* reaction of [Zn(C2H8N2)(H2O)4]²⁺ with C2H8N2 in water to give [Zn(C2H8N2)2(H2O)2]²⁺ and 2 H2O, ligand, in any protonation state: ethylenediamine: DLPNO-CCSD(T)/CBS//B3LYP-D4 plus ωB97M-V/SMD solvation with no outer waters (remark: the same calculation in ωB97M-V/SMD missed its lab check; the method's mean absolute error on like measurements is 9.5 log units) log10 of the binding constant at 25 °C 10.4